DFT results

Compound, System, Method, Remark, Vertical ionisation energy (VIE) [eV], First adiabatic ionization energy [eV], E(neutral) − E(anion) with both at the neutral equilibrium geometry [eV], Adiabatic EA [eV], VDE (anion) [eV]
gaseous Fe(OAc)3, name: tris(acetato)iron, ωB97M-V//ωB97X-D3(BJ), not checked against measurements, 10.13, 9.37, 1.97, 2.62, 3.44